Calculated properties

Formula & Symmetry & System & Method & Result \\
\hline
Mo3GeSi5 & I4mm, #107 & under biaxial strain of +1% in the (110) plane & PBEsol & density of states within about 0.2 eV of the Fermi level 0.102 states/eV per atom; energy relative to the unstrained cell 4.335 meV/atom; mean in-plane stress, positive in tension 5.079 GPa \\
Ca3GeO5 & P-43m, #215 & - & MACE-MPA-0 (machine-learned potential) & energy of formation -2.70 eV per atom \\
ZnBaNaSb & F-43m, #216 & - & HSE06 & theoretical smallest direct gap 1.209 eV; shear modulus (Hill average) 11.78 GPa; Young's modulus (Hill average) 30.57 GPa; elastic constant C11 43.86 GPa; elastic constant C12 15.90 GPa; elastic constant C44 10.50 GPa \\
Li3NaO4 & P-1, #2 & ordered P-1 structure with 56% unlike-atom pairs & SevenNet-0+D3(BJ) (machine-learned potential) & shear modulus (Hill average) 21.37 GPa; Young's modulus (Hill average) 56.70 GPa; highest zone-centre vibration of the computed cell 943.1 cm⁻¹; Poisson's ratio (Hill average) 0.327; longitudinal speed of sound in a polycrystal 6.130 km/s; transverse speed of sound in a polycrystal 3.111 km/s \\
GaIn3As3P & P4/mmm, #123 & under biaxial strain of +2.4% in the (001) plane & MACE-MPA-0 (machine-learned potential) & volume 22.6 Å³ per atom \\
YS2 & C2/m, #12 & using the LuS2 cell parameters & revM11 & theoretical smallest direct gap 7.948 eV \\
PbCoRuO6 & P312, #149 & -2.25% strain applied along the [0001] axis & r2SCAN-L & net moment 0.13 μB per atom \\
Ag2BeGeS4 & I-42m, #121 & using the BeAg2SnS4 cell parameters & r2SCAN & shear modulus (Hill average) 25.73 GPa; Young's modulus (Hill average) 66.31 GPa; elastic constant C11 70.90 GPa; elastic constant C12 39.73 GPa; elastic constant C13 40.90 GPa \\